Computed values

We ran r²SCAN on the (011) surface plane of ZnF2 (Pbcn) (top layer F, then Zn, from the bulk band edges) and found that its ionization potential (IP) is 8.51 eV.
When the (01-13) surface plane of Ca3Cu2Zn2P4 (P-3m1) (top layer Zn, then P, from the bulk band edges) is calculated with HSE, the ionization potential (IP) is 3.40 eV.
When the (10-1) surface plane of double perovskite Sr2InTaO6 (top layer O, then O and O, from the bulk band edges) is calculated with r²SCAN, the ionization potential (IP) is 6.67 eV.
When the (112) surface plane of BaMgCoF6 (C2/c) (top layer 4 F, then MgCo, from the bulk band edges) is calculated with r2SCAN+U, the ionization potential (IP) is 6.32 eV.
When the (100) surface of SrMgF4 (Cmc21) (ending in SrMgF4 over SrMgF4, from the bulk band edges) is calculated with r²SCAN, the ionization potential (IP) is 7.88 eV.
We ran HSE on the (111) surface plane of Sr3Sn2O7 (Cmcm) (top layer a half-occupied layer of Sr, then O, from the bulk band edges) and found that its ionization potential (IP) is 5.39 eV.
When the (110) surface plane of AgAlSeS (Cc) (top layer Se, then Al, from the bulk band edges) is calculated with r²SCAN, the ionization potential (IP) is 6.20 eV.
When the (10-10) surface plane of CdSe (P63mc) (top layer CdSe, then Cd2Se2, from the bulk band edges) is calculated with r2SCAN+rVV10, the ionization potential (IP) is 6.11 eV. When CdSe (phase not stated) is measured, the ionisation energy is 6.62 eV (photothreshold).
When the (21-1) surface plane of Sc2O2(SeO3) (P21/c) (top layer OSe (out of Sc2OSe), then O, a half-occupied layer of O, a half-occupied layer of O, O, 2 O, O, 2 Sc (out of Sc2OSe) and Sc2OSe, from the bulk band edges) is calculated with r²SCAN, the ionization potential (IP) is 6.95 eV.
We ran r²SCAN on the (10-10) surface plane of TlMnAs3S6 (P31c) (top layer a half-occupied layer of S, then S, As, Tl, As, S, 2 S, As, S, 2 Mn, S, As, 2 S, S, As, Tl, As, S, 2 S and S, from the bulk band edges) and found that its ionization potential (IP) is 5.38 eV.
When the (110) surface plane of stannite Cu2CdGeSe4 (I-42m) (top layer CdGeSe2, then Se, from the bulk band edges) is calculated with r²SCAN, the ionization potential (IP) is 5.30 eV.
When the (02-21) surface plane of BaGe7P12 (R-3) (top layer P, then Ge, from the bulk band edges) is calculated with r²SCAN, the ionization potential (IP) is 5.18 eV.
We ran HSE on the (010) surface plane of AgCdInSe3 (Cm) (top layer AgCdInSe3, then AgCdInSe3, from the bulk band edges) and found that its ionization potential (IP) is 5.74 eV.
We ran r2SCAN+rVV10 on the (100) surface plane of C6H8ClCuN2 (C2/c) (top layer 2 H, then H, from the bulk band edges) and found that its ionization potential (IP) is 3.86 eV.
We ran r2SCAN+rVV10 on the (011) surface plane of YMgInTe3 (Cmcm) (top layer Mg, then Te, from the bulk band edges) and found that its ionization potential (IP) is 4.67 eV.
When the (0001) surface plane of NiO2 (R-3m) (top layer O, then Ni, from the bulk band edges) is calculated with r2SCAN+U+rVV10, the ionization potential (IP) is 8.78 eV.
When the (10-2) surface of InNb3O9 (P21) (ending in 2 O over 2 O and O, from the bulk band edges) is calculated with HSE, the ionization potential (IP) is 8.73 eV.
When the (11-20) surface plane of ferroelectric LiNbO3 (top layer a half-occupied layer of O, then a half-occupied layer of O and O, from the bulk band edges) is calculated with HSE, the ionization potential (IP) is 9.23 eV.
When the (101) surface of Ag2CdGeS4 (I-42m) (ending in half a plane of Cd over S, from the bulk band edges) is calculated with HSE, the ionization potential (IP) is 6.13 eV.
When the (010) surface plane of Pb5Zr2Ti3O15 (Pmm2) (top layer a half-occupied layer of PbO, then ZrO2, PbO and TiO2, from the bulk band edges) is calculated with HSE, the ionization potential (IP) is 6.09 eV.
We ran r²SCAN on the (010) surface plane of monoclinic AgSCN (top layer S, then C, from the bulk band edges) and found that its ionization potential (IP) is 6.08 eV.
We ran HSE on the (11-1) surface plane of Mg3ZnO4 (Cm) (top layer Mg2O2, then MgZnO2, from the bulk band edges) and found that its ionization potential (IP) is 6.30 eV.
When the (10-10) surface plane of CaAgSb (P63mc) (top layer AgSb, then 2 Ca, from the bulk band edges) is calculated with HSE, the ionization potential (IP) is 4.18 eV.
We ran r²SCAN on the (01-11) surface of Ag2InGaO4 (P-3m1) (ending in half a plane of Ga over O, from the bulk band edges) and found that its ionization potential (IP) is 5.20 eV.
We ran HSE on the (100) surface plane of Ba3MgGeN4 (Pnna) (top layer 2 Ba, then 2 N and 2 N, from the bulk band edges) (remark: The ionisation energy lies outside the usual range, so it may be wrong) and found that its ionization potential (IP) is 1.58 eV.
We ran HSE on the (0001) surface plane of alpha-quartz SiO2 (P3221) (top layer O, then Si, from the bulk band edges) and found that its ionization potential (IP) is 11.39 eV. When SiO2 (amorphous) is measured, the ionisation energy is 9.4 eV.
We ran HSE on the (001) surface plane of MgB2S4O16 (C2/c) (top layer O, then SO, from the bulk band edges) and found that its ionization potential (IP) is 10.63 eV.
We ran HSE on the (001) surface plane of SrAl2S4 (Fddd) (top layer a half-occupied layer of Sr, then S, from the bulk band edges) and found that its ionization potential (IP) is 5.16 eV.
We ran HSE on the (001) surface plane of MgSe2O5 (Pbcn) (top layer Se, then O, from the bulk band edges) and found that its ionization potential (IP) is 6.45 eV.
When the (100) surface plane of Sr3AsN (Pnma) (top layer 2 Sr, then As, from the bulk band edges) is calculated with HSE (remark: The ionisation energy lies outside the usual range, so it may be wrong), the ionization potential (IP) is 1.89 eV.
When the (101) surface plane of LaY(AsO4)2 (I-4) (top layer La, then O, from the bulk band edges) is calculated with HSE, the ionization potential (IP) is 6.19 eV.
We ran r²SCAN on the (100) surface of NiCoCr4S8 (F-43m) (ending in Cr2S4 over Co, Cr2S4 and Ni, from the bulk band edges) and found that its ionization potential (IP) is 6.02 eV.